Simulation summary

Q: What does r2SCAN+rVV10 give for Ag2BeGeSe4 in I-42m?
A: The cell volume per atom is 22.7 Å³/atom.

Task: estimate the band alignment in G0W0 (on r2SCAN's bands) result for the (010) surface of RbAlH2 in Cmcm.
Answer: IP (G0W0) 3.04 eV and G0W0 electron affinity of the most stable surface 0.83 eV